Computed values

[TASK on r²SCAN geometries] ZnO (P63mc) with Zr on 2.08% of the Zn sites (8.8×10²⁰ cm⁻³), periodic array of neutral dopants, at the undoped r2SCAN lattice, no spin-orbit coupling (remark: the same calculation in HSE06 missed its lab check): calculated band-gap change ΔEg for jellium electron doping of the pure host to the same carrier concentration = -0.093 eV, blue shift of the absorption edge of the undoped host at the same electron concentration in jellium = 1.509 eV, optical mass m_opt with the donors replaced by host atoms and jellium at the same free-electron count = 0.503 m_e, unscreened ħω_p (undoped host, same electron count, jellium background) = 2.20 eV
[r²SCAN+rVV10] SiMe4 adsorbed on β-Si3N4(0001) with 6.0 NH2 and 6.0 NH per nm², coverage 0.67 per nm², intact: surface distortion energy = 0.00 eV, adsorbate deformation energy = 0.00 eV, interaction energy of the deformed adsorbate and surface = -0.42 eV, E_ads,nl (nonlocal dispersion part of the adsorption energy) = -0.28 eV